Computed values

We ran PBEsol on a Cd$_{4}$HgTe$_{5}$(11$\bar{2}$0) slab (space group R3m) (d$_{slab}$ = 6.9 Å) and found that its γ$_{surf}$ is 0.27 J m-2.

When a neutral O vacancy (next to 1 Cd and 3 Zn) in CdZnO2 (space group R3m) (28-atom cell, from the pure elements) is calculated with r2SCAN, the defect formation enthalpy ΔH$_{f}$ is 3.53 eV.